| compound | symmetry | theory | DOS at the Fermi level [per eV per atom] |
|---|---|---|---|
| CaYRh2 | Fm-3m | DFT-r2SCAN | 0.35 |
| Au2GaGe | R3m | DFT-r2SCAN | 0.38 |
| Cu4TeSe3 | Pmn21 | DFT-r2SCAN | 0.70 |
| Ti2MoIr | P4/mmm | DFT-r2SCAN | 0.63 |
| Ca2In3Sn3 | Pmmm | DFT-r2SCAN | 0.48 |
| Ca2Sc3S6 | C2/m | DFT-r2SCAN | 0.30 |
| LiMgPd2In2 | P-3m1 | DFT-r2SCAN | 0.25 |
| LaMgPt2 | R-3m | DFT-r2SCAN | 0.31 |
| Sr2CoPdIn4 | Amm2 | DFT-r2SCAN | 0.44 |
| AcPdSbH | P3m1 | DFT-r2SCAN | 0.24 |
| Sr3Pd6Sn2 | Im-3m | DFT-r2SCAN | 0.59 |
| CuSbSe2 | R3m | r2SCAN+rVV10 | 0.26 |